Computed values

CdSrNa₂Sb₂ (#26) / GGA-PBEsol / softest optical mode frequency at q = 0 (negative if unstable): 45.25 cm⁻¹
MoWS₂Se₂ (#187), +1.5% (0001) biaxial strain / PBE+D3(BJ) / softest optical mode frequency at q = 0 (negative if unstable): 31.66 cm⁻¹
wurtzite ZnO, +2% strain along the [1-100] axis, no transverse cell relaxation / DFT-LDA / softest optical mode frequency at q = 0 (negative if unstable): 92.59 cm⁻¹
rutile SnO2 (P42/mnm) / CHGNet 0.3.0+D3(BJ) (machine-learned potential) / softest optical mode frequency at q = 0 (negative if unstable): 83.00 cm⁻¹
Ru₆ZrSi₆ (#191) / MACE-MPA-0 (machine-learned potential) / softest optical mode frequency at q = 0 (negative if unstable): -174.5 cm⁻¹
AgLaO₂ (#166), uniaxial [0001] strain of +1% / DFT-LDA / softest optical mode frequency at q = 0 (negative if unstable): 87.24 cm⁻¹
AgLiClBr (#123), -1.2% (100) biaxial strain / GGA-PBE (remark: doubtful) / softest optical mode frequency at q = 0 (negative if unstable): -131.5 cm⁻¹
ordered Ge₀.₁₂₅Si₀.₈₇₅ (#25), under an applied pressure of 3 GPa / PET-OMat-S (machine-learned potential) / softest optical mode frequency at q = 0 (negative if unstable): 108.8 cm⁻¹